Computed values

Crystal & Symmetry & Case & Method & Remark & Result & experiment \\
\hline
Au$_3$Cu & No. 139 & (100) plane strained biaxially by +2.4%, remaining dimensions unchanged & EAM (force field) & - & frequency of the lowest Γ-point optical mode (negative values denote imaginary frequencies) 72.41 1/cm & - \\
TaRuNiCu & No. 47 & biaxially strained by -2.4% in the (001) plane & HISS & - & frequency of the lowest Γ-point optical mode (negative values denote imaginary frequencies) 119.5 1/cm & - \\
LiSrZnF$_6$ & No. 149 & - & MACE-MPA-0 (machine-learned potential) & - & frequency of the lowest Γ-point optical mode (negative values denote imaginary frequencies) 85.35 1/cm & - \\
Rh$_2$CuIn$_3$ & No. 65 & - & PET-OMat-S (machine-learned potential) & - & frequency of the lowest Γ-point optical mode (negative values denote imaginary frequencies) -39.23 1/cm & - \\
Hg$_3$Ag & No. 65 & - & r2SCAN meta-GGA & - & frequency of the lowest Γ-point optical mode (negative values denote imaginary frequencies) 16.54 1/cm & - \\
HgO$_2$ & No. 205 & - & BEEF-vdW & - & frequency of the lowest Γ-point optical mode (negative values denote imaginary frequencies) 41.65 1/cm & - \\
ZnAl$_2$SeTe$_3$ & No. 1 & - & r2SCAN meta-GGA & - & frequency of the lowest Γ-point optical mode (negative values denote imaginary frequencies) 66.09 1/cm & - \\
Hf$_2$CuNi & No. 38 & - & GGA-PBEsol & - & frequency of the lowest Γ-point optical mode (negative values denote imaginary frequencies) 97.41 1/cm & - \\
InB$_3$Sb$_2$As$_2$ & No. 38 & - & GGA-PBEsol & - & frequency of the lowest Γ-point optical mode (negative values denote imaginary frequencies) 30.27 1/cm & - \\
InGa5As6 & P31m & -1.5% uniaxial strain along [11-20] & HSE06 hybrid DFT & - & frequency of the lowest Γ-point optical mode (negative values denote imaginary frequencies) 56.75 1/cm & - \\
CsBrF$_6$ & No. 166 & - & r2SCAN meta-GGA & - & frequency of the lowest Γ-point optical mode (negative values denote imaginary frequencies) 41.12 1/cm; direction-averaged optical dielectric constant 2.270; isotropically averaged refractive index n(λ → ∞) 1.507; birefringence (n$_e$ − n$_o$) 0.004 & - \\
SrScPt$_2$Ga$_2$ & No. 164 & - & PET-MAD-S 1.6 (machine-learned potential) & - & frequency of the lowest Γ-point optical mode (negative values denote imaginary frequencies) 64.56 1/cm & - \\
HfPbSe$_3$Te & No. 156 & (0001) plane strained biaxially by +2.4%, remaining dimensions unchanged & rVV10 & - & frequency of the lowest Γ-point optical mode (negative values denote imaginary frequencies) 13.88 1/cm & - \\
rhombohedral Bi & - & biaxially strained by +0.8% in the (11-20) plane & HSE12 & - & frequency of the lowest Γ-point optical mode (negative values denote imaginary frequencies) 97.41 1/cm & - \\
OsOI$_2$ & No. 71 & - & r²SCAN+D3(BJ) & - & frequency of the lowest Γ-point optical mode (negative values denote imaginary frequencies) 62.94 1/cm & - \\
KRhTe$_2$ & No. 164 & - & AM05 & - & frequency of the lowest Γ-point optical mode (negative values denote imaginary frequencies) 86.21 1/cm & - \\
Li2BeZnSb2 & P-4m2 & - & PET-OMat-S (machine-learned potential) & - & frequency of the lowest Γ-point optical mode (negative values denote imaginary frequencies) 46.18 1/cm; average κ$_L$ at 300 K 3.236 W m-1 K-1; 300 K lattice thermal conductivity (LTC) transverse to the c axis 3.489 W m-1 K-1; c-axis component of the lattice thermal conductivity tensor at 300 K 2.729 W m-1 K-1; average lattice thermal conductivity of the isotopically pure crystal at 300 K 3.263 W m-1 K-1 & - \\
TaHf$_2$AlB$_8$ & No. 191 & - & GGA-PBEsol & - & frequency of the lowest Γ-point optical mode (negative values denote imaginary frequencies) 84.44 1/cm; phonon resistivity ρ$_{ph}$ perpendicular to c at T = 300 K 11.56 μΩ cm; phonon resistivity ρ$_{ph}$ parallel to c at T = 300 K 17.74 μΩ cm; electron-phonon coupling constant λ 0.322; electron mean free path at 300 K 13.56 nm & - \\
MgAg$_2$SiSe$_4$ & No. 31 & - & HSE06 hybrid DFT & - & frequency of the lowest Γ-point optical mode (negative values denote imaginary frequencies) 28.77 1/cm & - \\
FeRu$_3$ & No. 12 & - & r2SCAN meta-GGA & not the ground state & frequency of the lowest Γ-point optical mode (negative values denote imaginary frequencies) 105.6 1/cm & - \\
monoclinic HfO$_2$ & - & -2.4% axial strain in the [100] direction & GGA-PBEsol & - & frequency of the lowest Γ-point optical mode (negative values denote imaginary frequencies) 132.6 1/cm; average κ$_L$ at 300 K 13.73 W m-1 K-1; average lattice thermal conductivity of the isotopically pure crystal at 300 K 13.79 W m-1 K-1 & unstrained HfO2 (monoclinic, P21/c): thermal conductivity 1.14 W/(m K) \\
Ta$_2$W$_2$Co & No. 139 & - & EAM (force field) & not the ground state & frequency of the lowest Γ-point optical mode (negative values denote imaginary frequencies) 92.69 1/cm & - \\
Ta2WN3 & Cm & - & PET-OMAD-S (machine-learned potential) & - & frequency of the lowest Γ-point optical mode (negative values denote imaginary frequencies) 159.6 1/cm & - \\
MgSi$_2$O$_5$ & No. 63 & - & PET-MAD-S 1.6 (machine-learned potential) & - & frequency of the lowest Γ-point optical mode (negative values denote imaginary frequencies) 160.2 1/cm & - \\
anti-Ruddlesden-Popper Sr$_4$Sb$_2$O & - & - & GGA-PBEsol & - & frequency of the lowest Γ-point optical mode (negative values denote imaginary frequencies) -42.75 1/cm & - \\
Ni$_2$AuAl & No. 123 & constrained to the Ni$_2$AuGa lattice & SevenNet-0 (machine-learned potential) & - & frequency of the lowest Γ-point optical mode (negative values denote imaginary frequencies) 78.89 1/cm & - \\
InGa$_5$As$_3$Sb$_3$ & No. 156 & biaxially strained by +0.8% in the (0001) plane & N12 & - & frequency of the lowest Γ-point optical mode (negative values denote imaginary frequencies) 34.78 1/cm & - \\
BaScAgS$_2$Se & No. 63 & - & rev-vdW-DF2 & - & frequency of the lowest Γ-point optical mode (negative values denote imaginary frequencies) 42.89 1/cm & - \\
TiNbGeC & No. 186 & - & PET-MAD-S 1.6 (machine-learned potential) & - & frequency of the lowest Γ-point optical mode (negative values denote imaginary frequencies) 93.01 1/cm & - \\
ordered InP$_{0.25}$Sb$_{0.75}$ & No. 160 & - & HSE06 hybrid DFT & - & frequency of the lowest Γ-point optical mode (negative values denote imaginary frequencies) 31.25 1/cm & - \\
NaCaAsO4 & I-4 & - & PET-OMat-S+D3(BJ) (machine-learned potential) & - & frequency of the lowest Γ-point optical mode (negative values denote imaginary frequencies) 119.5 1/cm & - \\
Sr$_2$PdPtGe$_6$ & No. 38 & - & PET-OMAD-S (machine-learned potential) & - & frequency of the lowest Γ-point optical mode (negative values denote imaginary frequencies) 46.30 1/cm & - \\